DFT results

Within TASK on r2SCAN geometries, AlAs (F-43m) at a substitutional Si doping level of 3.4×10²⁰ cm⁻³ (As-site dopant fraction x = 1.56%) (periodic array of neutral dopants, at the undoped r2SCAN lattice, no spin-orbit coupling) (remark: not checked against measurements; its carriers are neither clearly free nor bound; the valence band edge is ill-defined) is found to have a calculated average position of the impurity-derived gap band with respect to the valence band top of 0.07 eV, a calculated onset of the in-gap impurity band (VBM set to zero) of 0.03 eV, a calculated in-gap impurity band maximum above the valence band edge of 0.14 eV, a filling fraction of the dopant-induced band in the gap of 66 %, a fraction of the in-gap impurity band localized on Si of 13 % and an in-gap IB weight on the NN atoms of Si of 9 %. Within HSE06 on r2SCAN geometries, R3m-phase InGaZnO4 doped on the Ga site at As/(As + Ga) = 11.1 at.% (1.4×10²¹ As atoms/cm³) (crystal with Ga and Zn in separate layers, periodic array of neutral dopants, at the undoped r2SCAN lattice, site symmetry m, no spin-orbit coupling) (remark: not checked against measurements; another form is close in energy, and other methods may prefer it) is found to have a calculated average position of the impurity-derived gap band with respect to the valence band top of 1.69 eV, a calculated onset of the in-gap impurity band (VBM set to zero) of 1.38 eV, a calculated in-gap impurity band maximum above the valence band edge of 1.76 eV, a filling fraction of the dopant-induced band in the gap of 100 %, a fraction of the in-gap impurity band localized on As of 25 % and an in-gap IB weight on the NN atoms of As of 56 %. Within TASK on r2SCAN geometries, GaSb (F-43m) at a substitutional O doping level of 5.5×10²⁰ cm⁻³ (Sb-site dopant fraction x = 3.12%) (periodic array of neutral dopants, at the undoped r2SCAN+rVV10 lattice, site symmetry 3m, no spin-orbit coupling) (remark: not checked against measurements; another form is close in energy, and other methods may prefer it; its carriers are neither clearly free nor bound) is found to have a calculated average position of the impurity-derived gap band with respect to the valence band top of 0.77 eV, a calculated onset of the in-gap impurity band (VBM set to zero) of 0.08 eV, a calculated in-gap impurity band maximum above the valence band edge of 1.00 eV, a filling fraction of the dopant-induced band in the gap of 50 %, a fraction of the in-gap impurity band localized on O of 4 % and an in-gap IB weight on the NN atoms of O of 28 %. Within HSE06 on r2SCAN geometries, S-doped 4H-SiC (P6₃mc, 3.0×10²¹ cm⁻³, 6.25% of C sites substituted) (periodic array of neutral dopants, site beside 4 Si (hexagonal), at the undoped r2SCAN lattice, site symmetry 3m, no spin-orbit coupling) (remark: not checked against measurements; the structure may be peculiar to so small a cell; another form is close in energy, and other methods may prefer it) is found to have a calculated average position of the impurity-derived gap band with respect to the valence band top of 1.43 eV, a calculated onset of the in-gap impurity band (VBM set to zero) of 0.28 eV, a calculated in-gap impurity band maximum above the valence band edge of 2.04 eV, a filling fraction of the dopant-induced band in the gap of 100 %, a fraction of the in-gap impurity band localized on S of 8 % and an in-gap IB weight on the NN atoms of S of 39 %. Within LAK on r2SCAN geometries, Ge-doped Zn2SnO4 (P4122), 12.5% Ge_Zn, 3.1×10²¹ cm⁻³ (periodic array of neutral dopants, site beside 4 O, at the undoped r2SCAN lattice, site symmetry 2, no spin-orbit coupling) (remark: not checked against measurements; another form is close in energy, and other methods may prefer it) is found to have a calculated average position of the impurity-derived gap band with respect to the valence band top of 2.04 eV, a calculated onset of the in-gap impurity band (VBM set to zero) of 0.99 eV, a calculated in-gap impurity band maximum above the valence band edge of 2.55 eV, a filling fraction of the dopant-induced band in the gap of 100 %, a fraction of the in-gap impurity band localized on Ge of 31 % and an in-gap IB weight on the NN atoms of Ge of 49 %. Within LAK on r2SCAN geometries, S-substituted 3C-SiC (F-43m) at a doping level of 3.0×10²¹ atoms/cm³ (6.25% of Si lattice positions) (periodic array of neutral dopants, at the undoped r2SCAN lattice, site symmetry 3m, no spin-orbit coupling) (remark: not checked against measurements; another form is close in energy, and other methods may prefer it) is found to have a calculated average position of the impurity-derived gap band with respect to the valence band top of 1.43 eV, a calculated onset of the in-gap impurity band (VBM set to zero) of 1.04 eV, a calculated in-gap impurity band maximum above the valence band edge of 1.59 eV, a filling fraction of the dopant-induced band in the gap of 100 %, a fraction of the in-gap impurity band localized on S of 24 % and an in-gap IB weight on the NN atoms of S of 40 %.